Task: estimate the r2SCAN shifted to the HSE06 gap result for AtK5O6 (C2/m, no. 12).
Answer: real part of the refractive index for E ∥ a at 589 nm 1.80, nb(589 nm) 1.80 and index of refraction at 589 nm for light polarized perpendicular to the ab-plane 1.81

Task: estimate the HSE06 result for C7H10FO7PS (P-1, no. 2).
Answer: calculated smallest direct gap 5.43 eV and calculated band gap with SOC 5.43 eV

Task: estimate the r2SCAN result for MnNi2Ir intermetallic (P4/mmm, no. 123).
Answer: Mn 3d contribution to N(EF) in states per eV per Mn atom 0.61, Ni 3d contribution to N(EF) in states per eV per Ni atom 0.77 and Ir 5d contribution to N(EF) in states per eV per Ir atom 1.12

Task: estimate the r2SCAN+rVV10 result for Cl2CrF4 (C2/m, no. 12).
Answer: formation energy -2.0 eV per atom

Q: What does r2SCAN give for Ba2PdGa3Al4 intermetallic (P-4m2, no. 115)?
A: The ħω_p is 3.74 eV, the RMS Fermi velocity is 4.99 ×10⁵ m/s, the electrical resistivity times electron MFP is 19.9 ×10⁻¹⁶ Ω m², the minimum plasma frequency is 2.84 eV, the maximum Drude plasma frequency is 4.11 eV and the resistivity scaling figure of merit ρλ for the best axis is 16.4 ×10⁻¹⁶ Ω m².

Task: estimate the r2SCAN+U result for lithium cerium plutonium fluoride (Li2CePuF8) (I-4, no. 82).
Answer: formation energy -3.9 eV per atom

Task: estimate the r2SCAN result for YGa2Bi intermetallic (P4/mmm, no. 123).
Answer: principal component of the electric field gradient at the yttrium site -2.87 ×10²¹ V/m², electric field gradient asymmetry η at the yttrium nucleus 0.00, principal component of the electric field gradient at the gallium site 7.05 ×10²¹ V/m², electric field gradient asymmetry η at the gallium nucleus 0.82, modulus of the gallium nuclear quadrupole coupling e²Qq/h 29.2 MHz and frequency of the uppermost Ga NQR line 16.1 MHz

Q: What does r2SCAN give for LaRuGa3 (Pm-3m)?
A: The mean Bader charge on lanthanum atoms is 1.31 e, the mean Bader charge on ruthenium atoms is -1.11 e and the mean Bader charge on gallium atoms is -0.07 e.

Q: What does r2SCAN shifted to the HSE06 gap give for AgCuO6P2 (C2/c, no. 15)?
A: The refractive index along the c axis at 589 nm is 1.74, the n(589 nm) for E ⊥ bc is 1.76 and the nb(589 nm) is 1.76.

Task: estimate the r2SCAN result for BaLaZn4 (P6/mmm).
Answer: L* value 81, a* 3, color parameter b* 8 and chroma (C*ab) 8

Q: What does r2SCAN give for NOP (P3_2, no. 145)?
A: The E_above_hull is 27 meV atom⁻¹, the cohesive energy per atom is 4.93 eV per atom and the density ρ is 3.02 g/cm3.

Task: estimate the r2SCAN+rVV10 result for cesium dysprosium erbium selenide (Cs3DyEr2Se6) (C2/m, no. 12).
Answer: valence-band separation Ev1 − Ev2 0.00 eV

Task: estimate the r2SCAN+rVV10 result for Ba3Br2Si (Immm, no. 71).
Answer: principal component of the electric field gradient at the silicon site -1.41 ×10²¹ V/m², electric field gradient asymmetry η at the silicon nucleus 0.73, principal component of the electric field gradient at the bromine site 1.68 ×10²¹ V/m², electric field gradient asymmetry η at the bromine nucleus 0.50, modulus of the bromine nuclear quadrupole coupling e²Qq/h 12.6 MHz and frequency of the uppermost Br NQR line 6.53 MHz

Task: estimate the r2SCAN result for Ti3Fe4Zn intermetallic (P4/mmm, no. 123).
Answer: Ti 3d contribution to N(EF) in states per eV per Ti atom 0.38, Fe 3d contribution to N(EF) in states per eV per Fe atom 0.50 and Zn 3d contribution to N(EF) in states per eV per Zn atom 0.012

Q: What does r2SCAN+U+rVV10 give for Cs3AgMn2Br8 (P-3m1)?
A: The effective mass of holes in the a–b plane is 1.3 m₀ and the hole effective mass along c is 35 m₀.

Q: What does r2SCAN+rVV10 give for LiAgIn2Se4 (I-4)?
A: The shortest Li–Se distance is 2.53 angstrom, the shortest In–Se distance is 2.59 angstrom and the shortest Ag–Se distance is 2.64 angstrom.

Q: What does r2SCAN+rVV10 give for lanthanum gold tin selenide (La3AuSnSe7) (P6_3, no. 173)?
A: The electron density-of-states effective mass is 1.3 m₀, the conduction band effective density of states Nc at 300 K is 3.7e+19 per cm³, the ΔE to next CB is 0.35 eV, the effective mass of a hole (m*h) is 1.0 m₀, the hole DOS mass mdh is 1.9 m₀ and the Nv at 300 K is 6.6e+19 per cm³.

Q: What does r2SCAN give for Ti4Pt3Cu4 (Immm)?
A: The Ti-projected spin moment magnitude from a calculation with spin-orbit coupling is 0.33 μ_B.

Task: estimate the r2SCAN result for O12Sb5Y3 (I-43m, no. 217).
Answer: Y 4d orbital occupancy per atom 1.1, DOS-weighted average of E − E_VBM over occupied Y 4d states -3.28 eV, Sb 5s orbital occupancy per atom 1.5, DOS-weighted average of E − E_VBM over occupied Sb 5s states -5.96 eV, Sb 5p orbital occupancy per atom 1.6 and DOS-weighted average of E − E_VBM over occupied Sb 5p states -3.31 eV

Q: What does r2SCAN give for Mn2PtAl intermetallic (I-4m2, no. 119)?
A: The avg. Bader vol. (Mn) is 12.1 Å³, the avg. Bader vol. (Pt) is 25.3 Å³ and the avg. Bader vol. (Al) is 7.8 Å³.

Task: estimate the r2SCAN result for yttrium palladium tin germanide (Y3PdSn3Ge2) (P-62m, no. 189).
Answer: L* value 80, a* -1, color parameter b* 3 and chroma (C*ab) 4

Q: What does r2SCAN give for Ce2Ni3Si5 (Ibam)?
A: The stiffness matrix element C11 is 225 GPa, the stiffness matrix element C12 is 89.4 GPa, the stiffness matrix element C13 is 89.9 GPa, the stiffness matrix element C22 is 214 GPa, the stiffness matrix element C23 is 73.7 GPa and the stiffness matrix element C33 is 206 GPa.

Task: estimate the r2SCAN result for Y5Sc4Ir4 intermetallic (I4/m, no. 87).
Answer: shortest Sc–Ir distance 2.66 angstrom and shortest Y–Ir distance 2.93 angstrom

Q: What does r2SCAN give for Y2MgZn7 (P-4m2)?
A: The reflectivity at 450 nm is 47 %, the reflectivity at 550 nm is 52 %, the reflectivity at 633 nm is 58 % and the reflectivity at 650 nm is 59 %.

Task: estimate the r2SCAN result for iridium platinum boride (IrPtB) (P2_1/m, no. 11).
Answer: shortest Ir–B distance 2.10 angstrom and shortest Pt–B distance 2.19 angstrom

Task: estimate the r2SCAN result for Sr2NiPdAl4 intermetallic (Amm2, no. 38).
Answer: shortest Ni–Al distance 2.44 angstrom, shortest Pd–Al distance 2.58 angstrom, shortest Sr–Ni distance 3.02 angstrom and shortest Sr–Pd distance 3.06 angstrom

Task: estimate the r2SCAN result for Mg2AuGa2 intermetallic (C2/m, no. 12).
Answer: bare Drude plasma energy 5.98 eV, minimum unscreened plasma energy over polarizations 4.84 eV, lowest plasmon energy 12.36 eV, plasmonic quality factor −ε1/ε2 at 633 nm 0.12, solar absorptance of an opaque sample 29 % and T_vis of a 10 nm film 13 %

Q: What does r2SCAN give for Sc4RhInGa2 intermetallic (R-3m, no. 166)?
A: The interband contribution to ε2 at 0.5 eV is 44, the interband contribution to ε2 at 0.75 eV is 37, the interband contribution to ε2 at 1 eV is 29, the interband contribution to ε2 at 1.25 eV is 24, the interband contribution to ε2 at 1.5 eV is 19 and the interband contribution to ε2 at 2 eV is 14.

Task: estimate the r2SCAN result for CaNi4Cu8 (I4/mmm).
Answer: formation energy 0.0 eV per atom

Q: What does r2SCAN give for LaNPdSi (P4/nmm, no. 129)?
A: The stiffness matrix element C11 is 180 GPa, the stiffness matrix element C12 is 99.6 GPa, the stiffness matrix element C13 is 111 GPa, the stiffness matrix element C33 is 286 GPa, the stiffness matrix element C44 is 72.5 GPa and the stiffness matrix element C66 is 60.5 GPa.

Task: estimate the r2SCAN result for Ca2LaCu9 intermetallic (R-3m, no. 166).
Answer: interband contribution to ε2 at 0.5 eV 108, interband contribution to ε2 at 0.75 eV 77, interband contribution to ε2 at 1 eV 47, interband contribution to ε2 at 1.25 eV 26, interband contribution to ε2 at 1.5 eV 15 and interband contribution to ε2 at 2 eV 11

Q: What does r2SCAN give for SrCu2Al3 intermetallic (Cmcm, no. 63)?
A: The shortest Cu–Al distance is 2.48 angstrom and the shortest Sr–Al distance is 3.31 angstrom.